Calculated properties

Q: What does TM give for a neutral Zn_{i} center in Zn2RhLa6 [P-62m] (27-atom supercell, referenced to the pure elements) (remark: doubtful: it includes the strain energy of another functional's geometry)?
A: The formation energy is -0.56 eV.